Simulation summary

FeB4 on β-Ga2O3(100) by r2SCAN with HSE06 band edges (remark: this method failed its lab check) -> Schottky barrier to the conduction band 0.26 eV, Schottky barrier to the valence band 3.92 eV
LiGa(111) (Fd-3m)/GeTe(111) (Fm-3m) interface by r2SCAN+rVV10 (remark: this method failed a lab check: work of separation) -> work per unit area to separate the interface into two free surfaces 1.04 J m-2
Al(100) (Fm-3m)/PaAs2(001) (P4/nmm) interface by r2SCAN+rVV10 -> work per unit area to separate the interface into two free surfaces 1.40 J m-2, closest atomic contact across the interface 2.66 Å, work function difference (Al minus PaAs2) -0.30 eV
AlGaP (Al fraction 0.625)/GaP (substrate: GaP(110)) by HSE06 + spin-orbit coupling -> band offset CBM(GaP) − CBM(Al0.625Ga0.375P) 0.380 eV, band offset VBM(Al0.625Ga0.375P) − VBM(GaP) -0.360 eV, calculated energy gap of Al0.625Ga0.375P 2.199 eV, calculated energy gap of GaP 2.218 eV
F-43m GaSb(110) on I-42d CdSnAs2(110) by r2SCAN+rVV10 (remark: not checked against measurements) -> band offset VBM(GaSb) − VBM(CdSnAs2) 0.56 eV, band offset CBM(GaSb) − CBM(CdSnAs2) 0.85 eV
amorphous HfSiO4–crystalline Ta3Ir interface, interfacial oxygen 4.5 nm⁻² by r2SCAN with HSE06 band edges (remark: a learned potential made the glass; doubtful) -> Schottky barrier to the valence band 4.281 eV
Ag3AsS4(110) (Pmn21)/K2PtCl6(100) (Fm-3m) interface by r2SCAN+rVV10 -> work per unit area to separate the interface into two free surfaces 0.17 J m-2, closest atomic contact across the interface 2.83 Å, dipole potential step across the interface 0.27 eV
Cmcm TaB(001) on C2/m CuAl(11-2) by r2SCAN+rVV10 -> work per unit area to separate the interface into two free surfaces 4.01 J m-2, closest atomic contact across the interface 2.13 Å, work function difference (TaB minus CuAl) -0.67 eV